Relaxed structures from a DFT study of an As vacancy near the interface of pseudomorphic Al0.25Ga0.75As on GaAs(001)

They can include metastable forms and reference structures, such as a clean host or a free molecule. Learned potentials proposed many of the starting structures, and made any amorphous part.

A periodic cell (Al12As95Ga84, net moment 1 μB), relaxed in HSE06:
191
Lattice="11.3359 0 0 0 11.3359 0 0 0 34.0223" pbc="T T T"
As 1.416 1.41 0.695
As 7.084 1.41 0.695
As 4.257 4.252 0.694
As 9.926 4.252 0.695
As 1.416 7.079 0.695
As 7.084 7.078 0.695
As 4.257 9.92 0.695
As 9.926 9.92 0.694
Ga 0.007 2.832 2.12
Ga 5.674 2.833 2.119
Ga 2.841 5.666 2.119
Ga 8.508 5.666 2.119
Ga 0.007 8.501 2.119
Ga 5.675 8.5 2.119
Ga 2.841 11.334 2.119
Ga 8.51 11.334 2.12
As 4.263 1.411 3.539
As 9.933 1.411 3.542
As 1.429 4.245 3.54
As 7.096 4.246 3.539
As 4.264 7.079 3.54
As 9.93 7.08 3.539
As 1.429 9.914 3.54
As 7.097 9.913 3.539
Ga 2.85 2.828 4.962
Ga 8.518 2.83 4.961
Ga 0.015 5.664 4.959
Ga 5.684 5.664 4.963
Ga 2.85 8.497 4.961
Ga 8.517 8.497 4.962
Ga 0.019 11.332 4.965
Ga 5.684 11.332 4.959
As 1.444 1.408 6.389
As 7.105 1.409 6.38
As 4.272 4.241 6.383
As 9.939 4.245 6.381
As 1.437 7.077 6.38
As 7.107 7.077 6.386
As 4.273 9.911 6.38
As 9.941 9.909 6.382
Ga 0.024 2.829 7.803
Ga 5.693 2.825 7.805
Ga 2.856 5.66 7.8
Ga 8.528 5.66 7.808
Ga 0.025 8.493 7.804
Ga 5.692 8.497 7.805
Ga 2.869 11.326 7.812
Ga 8.527 11.33 7.8
As 4.296 1.401 9.236
As 9.947 1.408 9.22
As 1.445 4.243 9.225
As 7.116 4.235 9.226
As 4.275 7.074 9.219
As 9.952 7.072 9.231
As 1.447 9.906 9.224
As 7.117 9.911 9.223
Ga 2.861 2.816 10.639
Ga 5.694 5.656 10.635
Ga 2.862 8.486 10.648
Ga 8.537 8.498 10.644
Ga 0.036 11.332 10.639
Ga 8.535 2.819 10.652
Ga 0.035 5.657 10.658
Ga 5.729 11.33 10.669
As 7.119 7.07 12.048
As 1.444 1.409 12.065
As 7.165 1.397 12.111
As 4.282 4.23 12.05
As 9.961 4.223 12.076
As 1.451 7.071 12.085
As 4.283 9.911 12.055
As 9.96 9.917 12.062
Ga 0.033 2.808 13.52
Ga 5.696 2.821 13.476
Ga 2.864 5.619 13.49
Ga 8.535 5.651 13.466
Ga 0.031 8.512 13.491
Ga 5.707 8.493 13.458
Ga 2.866 11.324 13.475
Ga 8.627 0 13.558
As 4.26 1.417 14.893
As 1.466 4.19 14.945
As 7.131 4.224 14.885
As 4.298 7.051 14.861
As 9.945 7.076 14.883
As 1.455 9.93 14.914
As 7.126 9.912 14.877
As 10.11 1.358 15.054
Ga 8.53 2.769 16.287
Ga 0.057 5.677 16.279
Ga 5.704 5.65 16.286
Ga 2.884 8.474 16.251
Ga 8.534 8.505 16.294
Ga 5.677 11.315 16.265
Ga 2.815 2.71 16.446
Ga 0.329 0.014 16.633
As 7.059 1.417 17.702
As 4.264 4.261 17.698
As 9.892 4.289 17.664
As 1.416 7.119 17.703
As 7.064 7.124 17.695
As 9.941 9.923 17.714
As 4.191 9.969 17.667
Ga 2.42 0.158 18.61
Ga 5.611 2.816 19.129
Ga 2.845 5.7 19.072
Ga 8.446 5.693 19.131
Ga 5.612 8.551 19.107
Ga 8.47 11.316 19.078
Ga 11.303 8.502 19.151
Ga 11.102 3.068 19.338
As 4.043 1.354 20.332
As 1.411 10.001 20.431
As 9.872 1.387 20.546
As 7.046 4.243 20.529
As 1.446 4.291 20.546
As 4.228 7.107 20.528
As 9.881 7.08 20.549
As 7.048 9.939 20.527
Al 5.537 0.028 21.828
Ga 2.834 2.785 21.915
Al 5.64 5.677 21.935
Ga 2.801 8.566 21.891
Al 0.007 11.321 21.929
Ga 8.451 2.85 21.97
Al 11.303 5.687 21.96
Ga 8.462 8.515 21.952
As 6.992 1.402 23.304
As 4.22 4.25 23.334
As 1.395 7.123 23.331
As 4.222 9.946 23.338
As 9.895 9.936 23.347
As 1.386 1.42 23.357
As 9.899 4.255 23.367
As 7.05 7.086 23.36
Ga 8.446 0.009 24.743
Ga 2.805 5.681 24.75
Ga 2.808 0.009 24.775
Ga 5.636 2.842 24.764
Ga 11.313 2.834 24.785
Ga 8.476 5.678 24.782
Ga 5.635 8.518 24.764
Ga 11.307 8.515 24.773
As 4.228 1.425 26.195
As 9.876 1.416 26.18
As 1.397 4.263 26.189
As 7.059 4.251 26.192
As 4.224 7.09 26.183
As 9.899 7.093 26.197
As 1.394 9.925 26.196
As 7.057 9.926 26.189
Al 5.647 0.008 27.608
Al 11.305 0.006 27.6
Ga 2.815 2.845 27.616
Ga 8.48 2.838 27.618
Al 5.645 5.676 27.601
Al 11.318 5.675 27.609
Ga 2.813 8.505 27.616
Ga 8.481 8.511 27.616
As 1.391 1.417 29.023
As 7.065 1.415 29.034
As 4.241 4.261 29.031
As 9.908 4.257 29.029
As 1.398 7.083 29.034
As 7.063 7.083 29.027
As 4.24 9.925 29.029
As 9.907 9.927 29.032
Ga 2.818 0.004 30.449
Ga 8.49 0.004 30.457
Ga 5.656 2.839 30.455
Ga 11.324 2.838 30.454
Ga 2.823 5.672 30.457
Ga 8.489 5.672 30.452
Ga 5.656 8.506 30.454
Ga 11.324 8.506 30.455
As 4.242 1.416 31.875
As 9.913 1.417 31.878
As 1.41 4.25 31.878
As 7.079 4.252 31.878
As 4.245 7.085 31.878
As 9.911 7.084 31.877
As 1.41 9.92 31.877
As 7.078 9.918 31.878
Al 5.664 0.002 33.292
Al 11.333 0.002 33.294
Ga 2.831 2.834 33.302
Ga 8.499 2.836 33.302
Al 5.666 5.669 33.294
Al 11.333 5.669 33.294
Ga 2.831 8.504 33.302
Ga 8.499 8.503 33.302

A periodic cell (Al12As95Ga84, charge -2, net moment 1 μB), relaxed in HSE06:
191
Lattice="11.3359 0 0 0 11.3359 0 0 0 34.0223" pbc="T T T"
As 1.415 1.413 0.694
As 7.083 1.413 0.694
As 4.256 4.255 0.693
As 9.924 4.255 0.694
As 1.414 7.082 0.694
As 7.082 7.081 0.694
As 4.256 9.923 0.694
As 9.924 9.923 0.694
Ga 2.838 0.001 2.122
Ga 8.507 0.001 2.123
Ga 0.004 2.835 2.122
Ga 5.672 2.835 2.121
Ga 2.838 5.669 2.121
Ga 8.506 5.669 2.122
Ga 0.004 8.503 2.121
Ga 5.672 8.503 2.122
As 4.259 1.416 3.542
As 9.929 1.415 3.545
As 7.092 4.25 3.542
As 1.424 4.25 3.542
As 4.259 7.083 3.543
As 9.926 7.084 3.541
As 1.425 9.917 3.542
As 7.093 9.917 3.542
Ga 5.679 0 4.97
Ga 2.844 2.834 4.972
Ga 8.512 2.834 4.972
Ga 0.009 5.668 4.97
Ga 5.679 5.667 4.973
Ga 2.845 8.501 4.971
Ga 8.512 8.501 4.972
Ga 0.015 11.334 4.975
As 1.437 1.413 6.394
As 7.099 1.414 6.388
As 4.265 4.247 6.39
As 9.932 4.249 6.388
As 1.429 7.082 6.387
As 7.099 7.081 6.391
As 4.266 9.916 6.387
As 9.934 9.915 6.388
Ga 2.864 0 7.829
Ga 8.523 0 7.82
Ga 0.013 2.83 7.821
Ga 5.683 2.829 7.824
Ga 2.847 5.665 7.82
Ga 8.518 5.665 7.826
Ga 0.017 8.499 7.823
Ga 5.684 8.5 7.822
As 9.932 1.417 9.237
As 1.438 4.239 9.232
As 7.103 4.242 9.237
As 4.264 7.083 9.232
As 9.943 7.076 9.24
As 1.434 9.923 9.23
As 7.109 9.916 9.232
As 4.291 1.405 9.252
Ga 0.029 0.012 10.669
Ga 5.731 -0.001 10.701
Ga 2.853 2.818 10.672
Ga 8.511 2.825 10.688
Ga 0.023 5.649 10.675
Ga 5.677 5.657 10.664
Ga 2.851 8.507 10.666
Ga 8.528 8.505 10.667
As 1.439 1.415 12.093
As 7.146 1.406 12.15
As 4.277 4.227 12.076
As 9.945 4.225 12.091
As 1.442 7.074 12.069
As 7.106 7.077 12.059
As 4.273 9.928 12.072
As 9.946 9.931 12.073
Ga 2.883 0.014 13.537
Ga 2.846 5.632 13.504
Ga 8.512 5.65 13.494
Ga 0.02 8.502 13.486
Ga 5.697 8.506 13.484
Ga 8.634 0.021 13.607
Ga 0.029 2.826 13.563
Ga 5.638 2.789 13.56
As 1.446 4.245 14.945
As 7.124 4.209 14.908
As 4.303 7.043 14.869
As 9.908 7.108 14.879
As 1.456 9.891 14.888
As 7.096 9.943 14.897
As 4.139 1.493 15.018
As 10.139 1.35 15.1
Ga 5.636 0.032 16.28
Ga 8.578 2.809 16.334
Ga 5.684 5.626 16.319
Ga 11.322 5.68 16.279
Ga 2.878 8.458 16.263
Ga 8.5 8.52 16.315
Ga 2.454 2.702 16.705
Ga 0.42 11.289 16.683
As 7.081 1.42 17.71
As 4.21 4.246 17.683
As 9.985 4.237 17.731
As 1.415 7.091 17.705
As 7.073 7.095 17.708
As 9.935 9.918 17.71
As 4.19 9.961 17.675
Ga 2.297 0.023 18.631
Ga 0.414 2.747 18.818
Ga 8.548 0.036 19.118
Ga 5.587 2.814 19.099
Ga 8.491 5.634 19.106
Ga 2.859 5.689 19.119
Ga 11.285 8.468 19.134
Ga 5.639 8.558 19.1
As 4.012 1.339 20.305
As 10.036 1.507 20.407
As 7.05 4.223 20.514
As 1.411 4.294 20.523
As 4.257 7.125 20.534
As 1.37 9.932 20.49
As 7.069 9.967 20.512
As 9.867 7.062 20.55
Al 5.534 0.044 21.8
Al 11.294 0.025 21.878
Ga 2.823 2.828 21.857
Ga 8.532 2.808 21.862
Al 5.659 5.669 21.917
Al 11.316 5.667 21.929
Ga 2.81 8.54 21.906
Ga 8.462 8.525 21.929
As 1.395 1.422 23.322
As 7.023 1.415 23.262
As 4.232 4.245 23.324
As 9.9 4.245 23.344
As 1.391 7.106 23.339
As 9.898 9.945 23.336
As 4.232 9.952 23.331
As 7.06 7.087 23.353
Ga 2.808 0.022 24.744
Ga 8.44 0.012 24.711
Ga 5.661 2.84 24.725
Ga 11.321 2.829 24.745
Ga 2.812 5.669 24.733
Ga 5.641 8.519 24.744
Ga 8.491 5.669 24.753
Ga 11.316 8.525 24.75
As 4.242 1.429 26.178
As 9.881 1.415 26.165
As 1.4 4.254 26.181
As 7.068 4.253 26.182
As 4.229 7.089 26.176
As 9.907 7.094 26.185
As 1.4 9.935 26.188
As 7.061 9.928 26.183
Al 5.649 0.01 27.591
Al 11.308 0.011 27.584
Ga 2.824 2.842 27.594
Ga 8.488 2.838 27.594
Al 5.652 5.675 27.585
Al 11.325 5.674 27.59
Ga 2.817 8.508 27.594
Ga 8.486 8.51 27.594
As 1.397 1.419 29.018
As 7.069 1.417 29.025
As 4.245 4.261 29.024
As 9.912 4.259 29.022
As 1.402 7.085 29.025
As 7.068 7.085 29.021
As 4.242 9.927 29.023
As 9.91 9.927 29.025
Ga 2.82 0.005 30.438
Ga 8.492 0.005 30.444
Ga 5.659 2.839 30.443
Ga 11.328 2.84 30.442
Ga 2.826 5.673 30.444
Ga 8.492 5.672 30.44
Ga 5.658 8.507 30.442
Ga 11.326 8.507 30.443
As 4.244 1.418 31.871
As 9.915 1.419 31.874
As 1.412 4.254 31.875
As 7.08 4.254 31.874
As 4.247 7.087 31.875
As 9.913 7.086 31.873
As 1.411 9.921 31.874
As 7.079 9.921 31.875
Al 5.664 0.003 33.289
Al 11.333 0.003 33.289
Ga 2.831 2.836 33.297
Ga 8.5 2.837 33.297
Al 5.666 5.671 33.289
Al 11.333 5.671 33.29
Ga 2.831 8.505 33.297
Ga 8.499 8.505 33.297

A periodic cell (Al12As95Ga84, charge -3), relaxed in HSE06:
191
Lattice="11.3359 0 0 0 11.3359 0 0 0 34.0223" pbc="T T T"
As 1.42 1.407 0.698
As 7.088 1.407 0.697
As 4.262 4.248 0.698
As 9.929 4.247 0.698
As 1.42 7.074 0.698
As 7.088 7.074 0.698
As 4.261 9.916 0.697
As 9.929 9.915 0.698
Ga 0.009 2.825 2.121
Ga 5.677 2.826 2.12
Ga 2.842 5.66 2.12
Ga 8.511 5.659 2.12
Ga 0.008 8.493 2.12
Ga 5.676 8.494 2.12
Ga 2.843 11.327 2.12
Ga 8.51 11.328 2.12
As 4.267 1.403 3.537
As 9.933 1.402 3.539
As 1.431 4.237 3.538
As 7.099 4.237 3.538
As 4.265 7.071 3.538
As 9.934 7.071 3.538
As 1.431 9.903 3.537
As 7.099 9.905 3.538
Ga 2.852 2.818 4.963
Ga 8.518 2.818 4.965
Ga 0.016 5.652 4.965
Ga 5.684 5.652 4.964
Ga 2.849 8.486 4.965
Ga 8.519 8.486 4.964
Ga 0.016 11.318 4.963
Ga 5.684 11.321 4.965
As 1.442 1.392 6.371
As 7.106 1.396 6.379
As 4.274 4.23 6.378
As 9.942 4.229 6.377
As 1.438 7.064 6.379
As 7.107 7.063 6.375
As 4.273 9.898 6.376
As 9.941 9.897 6.378
Ga 0.029 2.806 7.802
Ga 5.691 2.811 7.813
Ga 2.857 5.644 7.811
Ga 8.525 5.646 7.809
Ga 0.023 8.479 7.813
Ga 5.692 8.479 7.806
Ga 2.858 11.313 7.81
Ga 8.527 11.313 7.811
As 4.278 1.388 9.219
As 9.957 1.387 9.212
As 1.448 4.214 9.212
As 7.117 4.223 9.218
As 4.281 7.058 9.214
As 9.947 7.054 9.218
As 1.447 9.893 9.218
As 7.113 9.89 9.214
Ga 8.546 2.804 10.649
Ga 0.031 5.625 10.649
Ga 2.863 2.8 10.663
Ga 5.697 5.638 10.654
Ga 2.866 8.472 10.656
Ga 8.532 8.475 10.654
Ga 0.035 11.308 10.662
Ga 5.699 11.305 10.656
As 7.141 1.379 12.041
As 1.456 7.031 12.041
As 1.445 1.39 12.072
As 4.29 4.216 12.058
As 9.959 4.212 12.069
As 7.119 7.052 12.056
As 4.279 9.892 12.059
As 9.957 9.882 12.057
Ga 0.035 2.801 13.54
Ga 5.726 2.791 13.478
Ga 2.861 5.62 13.508
Ga 8.538 5.633 13.5
Ga 0.044 8.445 13.477
Ga 5.7 8.47 13.495
Ga 2.863 11.308 13.52
Ga 8.554 11.311 13.508
As 9.981 1.35 14.942
As 4.335 1.383 14.872
As 1.486 4.193 14.94
As 7.132 4.209 14.902
As 4.286 7.045 14.889
As 9.962 7.04 14.902
As 1.454 9.835 14.871
As 7.128 9.884 14.886
Ga 5.711 5.648 16.326
Ga 8.523 8.46 16.327
Ga 5.654 11.23 16.348
Ga 2.937 2.734 16.393
Ga 8.546 2.787 16.353
Ga 0.049 5.627 16.352
Ga 2.939 8.519 16.355
Ga 0.107 11.234 16.392
Ga 1.406 1.431 17.731
As 7.061 1.403 17.723
As 4.306 4.26 17.732
As 1.429 7.109 17.728
As 7.076 7.093 17.733
As 9.912 9.869 17.728
As 9.971 4.203 17.776
As 4.082 10.095 17.805
Ga 5.572 8.597 19.045
Ga 8.505 0.002 19.123
Ga 2.836 5.668 19.126
Ga 8.507 5.66 19.134
Ga 5.605 2.769 19.214
Ga 0.053 8.566 19.215
Ga 0.084 2.759 19.258
As 4.025 1.296 20.356
As 1.528 10.13 20.367
As 7.064 4.257 20.549
As 4.227 7.136 20.536
As 7.035 9.948 20.533
As 9.872 1.415 20.615
As 1.425 4.303 20.62
As 9.909 7.101 20.551
Al 5.55 0.098 21.837
Ga 2.735 8.617 21.847
Ga 2.902 2.802 21.895
Al 5.64 5.699 21.927
Ga 8.469 8.532 21.929
Al 0.027 11.276 21.892
Ga 8.454 2.84 21.979
Al 11.325 5.711 21.977
As 1.399 1.427 23.339
As 4.23 9.951 23.327
As 7.01 1.414 23.364
As 4.239 4.277 23.37
As 9.907 4.265 23.381
As 1.408 7.145 23.368
As 7.062 7.1 23.367
As 9.901 9.94 23.369
Ga 2.815 0.019 24.741
Ga 5.634 8.536 24.743
Ga 8.466 0.016 24.751
Ga 11.335 2.831 24.758
Ga 5.643 2.857 24.775
Ga 2.815 5.699 24.753
Ga 8.485 5.684 24.773
Ga 11.312 8.526 24.775
As 4.228 1.428 26.209
As 9.9 1.425 26.2
As 1.404 4.267 26.201
As 7.071 4.265 26.216
As 4.239 7.105 26.203
As 9.905 7.097 26.216
As 1.404 9.943 26.209
As 7.062 9.931 26.205
Al 5.651 0.014 27.604
Al 11.32 0.015 27.605
Ga 2.818 2.848 27.608
Ga 8.494 2.844 27.61
Al 5.653 5.686 27.606
Al 11.326 5.675 27.607
Ga 2.82 8.518 27.606
Ga 8.483 8.515 27.609
As 1.401 1.423 29.043
As 7.074 1.419 29.041
As 4.247 4.263 29.041
As 9.917 4.26 29.045
As 1.407 7.088 29.041
As 7.072 7.089 29.045
As 4.245 9.931 29.043
As 9.913 9.93 29.041
Ga 2.825 0.007 30.451
Ga 8.495 0.005 30.452
Ga 5.662 2.84 30.45
Ga 11.33 2.839 30.456
Ga 2.828 5.674 30.452
Ga 8.496 5.673 30.452
Ga 5.66 8.509 30.453
Ga 11.329 8.507 30.45
As 4.25 1.418 31.885
As 9.918 1.416 31.887
As 1.417 4.252 31.887
As 7.084 4.251 31.886
As 4.25 7.085 31.887
As 9.919 7.085 31.886
As 1.414 9.919 31.885
As 7.083 9.92 31.887
Al 5.668 0 33.294
Ga 2.836 2.833 33.301
Ga 8.503 2.832 33.301
Al 0.001 5.667 33.295
Al 5.669 5.667 33.295
Ga 2.834 8.501 33.3
Ga 8.503 8.501 33.3
Al 0.001 11.334 33.295

A periodic cell (Al12As95Ga84, charge -2, net moment 1 μB), relaxed in HSE06:
191
Lattice="11.3359 0 0 0 11.3359 0 0 0 34.0223" pbc="T T T"
As 1.403 1.423 0.695
As 7.071 1.423 0.694
As 4.245 4.264 0.694
As 9.913 4.264 0.694
As 1.403 7.091 0.694
As 7.071 7.091 0.695
As 4.244 9.933 0.695
As 9.912 9.932 0.694
Ga 2.822 0.012 2.119
Ga 8.49 0.011 2.117
Ga 5.657 2.845 2.118
Ga 11.325 2.845 2.118
Ga 2.823 5.68 2.117
Ga 8.491 5.679 2.118
Ga 5.657 8.514 2.118
Ga 11.325 8.513 2.118
As 4.235 1.434 3.538
As 9.902 1.433 3.537
As 1.402 4.268 3.537
As 7.069 4.267 3.538
As 4.235 7.101 3.538
As 9.903 7.101 3.538
As 1.4 9.935 3.539
As 7.069 9.935 3.538
Ga 5.651 0.018 4.963
Ga 11.317 0.019 4.963
Ga 2.817 2.854 4.963
Ga 8.485 2.851 4.963
Ga 5.651 5.686 4.963
Ga 11.32 5.686 4.962
Ga 2.817 8.52 4.963
Ga 8.485 8.52 4.963
As 1.392 1.444 6.377
As 7.064 1.439 6.38
As 4.23 4.275 6.381
As 9.898 4.273 6.378
As 1.396 7.107 6.379
As 7.063 7.108 6.379
As 4.229 9.942 6.378
As 9.896 9.941 6.381
Ga 2.809 0.028 7.803
Ga 8.478 0.024 7.812
Ga 5.646 2.858 7.808
Ga 11.312 2.861 7.812
Ga 2.812 5.694 7.812
Ga 8.481 5.692 7.806
Ga 5.645 8.527 7.809
Ga 11.314 8.526 7.808
As 4.219 1.447 9.217
As 9.891 1.446 9.224
As 1.39 4.282 9.225
As 7.061 4.279 9.219
As 4.223 7.118 9.224
As 9.893 7.111 9.219
As 7.054 9.949 9.225
As 1.389 9.954 9.216
Ga 5.642 5.696 10.649
Ga 5.629 0.032 10.654
Ga 11.31 0.033 10.657
Ga 2.805 2.863 10.657
Ga 8.472 2.863 10.66
Ga 11.309 5.702 10.661
Ga 2.805 8.545 10.653
Ga 8.477 8.531 10.65
As 1.392 1.444 12.069
As 7.034 1.454 12.063
As 4.221 4.286 12.059
As 9.9 4.273 12.066
As 1.383 7.142 12.062
As 7.055 7.117 12.057
As 4.207 9.966 12.079
As 9.887 9.953 12.059
Ga 2.793 0.045 13.542
Ga 8.459 0.035 13.481
Ga 5.614 2.864 13.516
Ga 11.318 2.856 13.517
Ga 2.802 5.716 13.478
Ga 8.476 5.696 13.484
Ga 5.634 8.539 13.487
Ga 11.31 8.562 13.517
As 9.863 1.44 14.89
As 1.399 4.313 14.886
As 7.059 4.281 14.89
As 4.217 7.131 14.897
As 9.89 7.117 14.887
As 7.042 9.956 14.898
As 4.175 1.491 14.963
As 1.347 10.001 14.966
Ga 5.639 0.059 16.332
Ga 8.524 2.917 16.341
Ga 5.665 5.718 16.308
Ga 11.252 5.65 16.334
Ga 2.778 8.533 16.333
Ga 8.455 8.509 16.31
Ga 2.773 2.959 16.446
Ga 11.218 0.069 16.453
As 7.112 1.426 17.724
As 4.29 4.336 17.745
As 1.405 7.058 17.719
As 7.101 7.07 17.73
As 9.841 9.885 17.745
As 4.204 9.969 17.733
Ga 1.221 1.632 17.835
As 10.104 4.073 17.782
Ga 5.688 2.848 19.115
Ga 8.605 5.564 19.064
Ga 5.66 8.507 19.137
Ga 11.324 8.483 19.113
Ga 2.799 0.035 19.23
Ga 8.551 0.049 19.217
Ga 2.775 5.617 19.212
As 10.124 1.523 20.347
As 1.304 4.024 20.331
As 7.136 4.231 20.538
As 9.941 7.034 20.535
As 4.251 7.077 20.545
As 7.088 9.912 20.548
As 4.276 1.45 20.579
As 1.386 9.893 20.578
Ga 8.62 2.744 21.844
Al 0.086 5.542 21.827
Al 11.266 0.042 21.892
Ga 2.786 2.906 21.899
Al 5.694 5.65 21.926
Ga 8.52 8.472 21.933
Ga 2.839 8.477 21.967
Al 5.684 11.327 21.958
As 1.419 1.403 23.334
As 7.129 1.414 23.339
As 9.949 4.231 23.323
As 1.405 7.021 23.334
As 4.269 4.245 23.355
As 7.093 7.066 23.363
As 4.254 9.919 23.374
As 9.933 9.906 23.355
Ga 0.013 2.819 24.745
Ga 5.693 2.821 24.745
Ga 8.53 5.637 24.742
Ga 0.008 8.469 24.743
Ga 2.822 0.006 24.762
Ga 2.849 5.655 24.762
Ga 5.676 8.492 24.77
Ga 8.511 11.318 24.762
As 4.263 1.412 26.19
As 9.929 1.407 26.195
As 1.424 4.238 26.195
As 7.099 4.242 26.191
As 4.256 7.077 26.203
As 9.926 7.066 26.193
As 1.417 9.901 26.189
As 7.09 9.912 26.204
Ga 2.843 2.828 27.603
Ga 8.51 2.823 27.603
Al 0.009 5.656 27.599
Al 5.679 5.658 27.597
Ga 2.836 8.498 27.607
Ga 8.509 8.489 27.604
Al 0.004 11.323 27.596
Al 5.669 11.331 27.602
As 1.416 1.406 29.028
As 7.082 1.41 29.034
As 9.926 4.25 29.033
As 4.259 4.253 29.033
As 1.413 7.077 29.034
As 7.083 7.076 29.034
As 4.254 9.921 29.035
As 9.923 9.917 29.033
Ga 2.833 -0.001 30.449
Ga 0.002 2.829 30.445
Ga 5.669 2.833 30.448
Ga 2.836 5.667 30.447
Ga 8.504 5.664 30.448
Ga 0 8.499 30.449
Ga 5.668 8.5 30.447
Ga 8.501 11.333 30.447
As 4.247 1.42 31.88
As 9.915 1.418 31.878
As 1.413 4.253 31.878
As 7.081 4.254 31.88
As 4.247 7.088 31.88
As 9.915 7.087 31.88
As 1.412 9.922 31.88
As 7.08 9.922 31.879
Al 5.662 0.005 33.291
Al 11.33 0.005 33.291
Ga 2.829 2.839 33.297
Ga 8.497 2.838 33.297
Al 5.663 5.673 33.291
Al 11.331 5.672 33.29
Ga 2.829 8.507 33.297
Ga 8.496 8.506 33.297

A periodic cell (Al12As95Ga84, charge -3), relaxed in HSE06:
191
Lattice="11.3359 0 0 0 11.3359 0 0 0 34.0223" pbc="T T T"
As 1.404 1.423 0.695
As 7.072 1.423 0.695
As 4.245 4.264 0.695
As 9.913 4.263 0.695
As 1.404 7.091 0.695
As 7.072 7.091 0.695
As 4.245 9.932 0.695
As 9.913 9.932 0.696
Ga 2.823 0.011 2.118
Ga 8.49 0.011 2.117
Ga 5.657 2.845 2.117
Ga 11.325 2.845 2.118
Ga 2.823 5.68 2.117
Ga 8.491 5.679 2.118
Ga 5.657 8.513 2.118
Ga 11.325 8.513 2.117
As 4.235 1.434 3.536
As 9.901 1.434 3.535
As 1.4 4.269 3.535
As 7.068 4.268 3.536
As 4.234 7.102 3.536
As 9.903 7.102 3.536
As 1.4 9.935 3.536
As 7.068 9.936 3.536
Ga 5.65 0.019 4.963
Ga 11.316 0.019 4.96
Ga 2.816 2.855 4.961
Ga 8.483 2.852 4.963
Ga 5.649 5.686 4.961
Ga 11.318 5.687 4.962
Ga 2.816 8.52 4.963
Ga 8.484 8.521 4.962
As 1.39 1.445 6.369
As 7.061 1.441 6.376
As 4.227 4.276 6.375
As 9.895 4.275 6.374
As 1.393 7.109 6.376
As 7.061 7.11 6.372
As 4.226 9.944 6.375
As 9.894 9.943 6.375
Ga 2.804 0.031 7.8
Ga 8.477 0.026 7.811
Ga 5.642 2.86 7.809
Ga 11.31 2.861 7.807
Ga 2.809 5.694 7.811
Ga 8.476 5.695 7.804
Ga 5.643 8.528 7.806
Ga 11.311 8.529 7.809
As 9.89 1.45 9.216
As 4.211 1.451 9.21
As 1.385 4.281 9.216
As 7.055 4.284 9.212
As 4.22 7.12 9.216
As 9.887 7.115 9.212
As 1.384 9.96 9.21
As 7.051 9.95 9.216
Ga 5.622 0.034 10.647
Ga 2.802 8.549 10.647
Ga 11.306 0.038 10.66
Ga 2.798 2.866 10.661
Ga 8.47 2.869 10.653
Ga 5.635 5.699 10.652
Ga 11.302 5.702 10.654
Ga 8.472 8.535 10.652
As 7.028 1.459 12.039
As 1.377 7.143 12.039
As 1.387 1.448 12.07
As 4.213 4.292 12.056
As 9.889 4.282 12.057
As 7.049 7.122 12.054
As 4.209 9.963 12.067
As 9.879 9.959 12.055
Ga 2.798 0.038 13.538
Ga 8.443 0.047 13.476
Ga 5.617 2.864 13.505
Ga 11.305 2.866 13.517
Ga 2.788 5.729 13.476
Ga 8.467 5.703 13.493
Ga 5.63 8.541 13.498
Ga 11.308 8.557 13.505
As 4.19 1.49 14.938
As 9.832 1.458 14.87
As 1.379 4.338 14.87
As 7.042 4.289 14.887
As 4.206 7.136 14.9
As 9.881 7.131 14.884
As 1.347 9.984 14.939
As 7.036 9.965 14.9
Ga 5.623 0.052 16.349
Ga 5.644 5.715 16.323
Ga 11.226 5.656 16.346
Ga 8.457 8.526 16.325
Ga 11.232 0.11 16.389
Ga 2.731 2.939 16.39
Ga 8.516 2.943 16.354
Ga 2.784 8.55 16.351
Ga 1.429 1.409 17.727
As 7.106 1.432 17.726
As 4.257 4.31 17.729
As 1.399 7.064 17.721
As 7.09 7.079 17.73
As 9.865 9.916 17.726
As 10.094 4.083 17.804
As 4.199 9.975 17.774
Ga 8.595 5.575 19.041
Ga 5.665 2.84 19.123
Ga 5.657 8.51 19.131
Ga 11.334 8.508 19.12
Ga 8.562 0.058 19.213
Ga 2.765 5.608 19.212
Ga 2.756 0.087 19.256
As 10.127 1.532 20.363
As 1.292 4.028 20.353
As 7.133 4.231 20.533
As 9.944 7.038 20.529
As 4.253 7.067 20.546
As 7.097 9.913 20.548
As 4.3 1.429 20.617
As 1.411 9.876 20.612
Ga 8.614 2.738 21.844
Al 0.095 5.553 21.834
Al 11.272 0.031 21.89
Ga 2.797 2.906 21.893
Al 5.696 5.643 21.924
Ga 8.529 8.472 21.926
Ga 2.836 8.457 21.976
Al 5.707 11.329 21.974
As 1.423 1.402 23.337
As 9.947 4.234 23.324
As 7.142 1.411 23.365
As 4.274 4.243 23.367
As 1.411 7.013 23.361
As 7.097 7.065 23.364
As 4.262 9.91 23.378
As 9.937 9.904 23.366
Ga 0.015 2.819 24.738
Ga 8.533 5.637 24.74
Ga 0.013 8.469 24.748
Ga 2.828 0.002 24.756
Ga 5.696 2.818 24.75
Ga 2.854 5.646 24.773
Ga 5.681 8.489 24.77
Ga 8.523 11.315 24.772
As 4.264 1.407 26.198
As 9.94 1.407 26.206
As 1.425 4.231 26.206
As 7.102 4.242 26.201
As 4.262 7.074 26.213
As 9.928 7.064 26.202
As 1.422 9.903 26.197
As 7.094 9.908 26.213
Ga 2.844 2.821 27.605
Ga 8.515 2.823 27.604
Al 0.011 5.654 27.602
Al 5.683 5.656 27.603
Ga 2.841 8.497 27.607
Ga 8.512 8.486 27.606
Al 0.011 11.323 27.602
Al 5.672 11.328 27.604
As 1.42 1.404 29.041
As 7.085 1.409 29.038
As 4.26 4.249 29.038
As 9.928 4.248 29.041
As 1.417 7.076 29.038
As 7.086 7.074 29.043
As 4.257 9.92 29.042
As 9.927 9.916 29.038
Ga 0.004 2.828 30.449
Ga 5.671 2.831 30.449
Ga 2.838 5.665 30.448
Ga 0.003 8.498 30.449
Ga 5.67 8.499 30.45
Ga 8.504 11.332 30.447
Ga 8.507 5.662 30.451
Ga 2.836 11.333 30.454
As 4.25 1.419 31.885
As 9.917 1.417 31.883
As 1.415 4.253 31.882
As 7.082 4.253 31.884
As 4.249 7.086 31.883
As 9.917 7.086 31.884
As 1.413 9.921 31.885
As 7.082 9.921 31.883
Al 5.664 0.004 33.292
Al 11.331 0.003 33.293
Ga 2.83 2.838 33.298
Ga 8.498 2.837 33.297
Al 5.664 5.672 33.292
Al 11.333 5.671 33.291
Ga 2.83 8.505 33.298
Ga 8.498 8.506 33.298
